Computed values

formula, symmetry, functional, computed band gap with spin-orbit coupling [eV]
monoclinic La5AuS4, C2/m, r2SCAN+rVV10, 0.00